DFT results

VWIr2 (space group Cmmm) | DFT-r2SCAN | electron-phonon coupling constant λ: 0.640 | mean free path of electrons at room temperature: 5.775 nm
KYO<sub>2</sub> (space group P6<sub>3</sub>/mmc) | DFT-PBEsol | static k value: 14
Ag<sub>2</sub>In<sub>2</sub>SnSb (space group P-4m2) | DFT-r2SCAN | formation energy per atom: 0.0 eV atom⁻¹
YCdInO<sub>4</sub> (space group R3m) | DFT-r2SCAN | V/N: 15 Å³/atom
TiNbGaC (space group P-3m1) | PET-OMat-S (machine-learned potential) | V/N: 14 Å³/atom
CaSnN2O8 (space group C2/m) | DFT-HSE06 | N-site bond length averaged over the 4 nearest neighbours: 1.360 angstrom
Ta<sub>3</sub>TiV<sub>2</sub>N<sub>6</sub> (space group P-6) | DFT-r2SCAN | density of states N(E) averaged over approximately E<sub>F</sub> ± 0.4 eV: 0.169 states/eV per atom
K2SnHfTeSe3 (space group Pm) | DFT-r2SCAN (remark: doubtful) | electron band mass: 0.51 mₑ